Computed values

formula & space group & functional & electron band mass [m_0] \\
\hline
calcium metagermanate & Imma & DFT-r2SCAN & 0.43 \\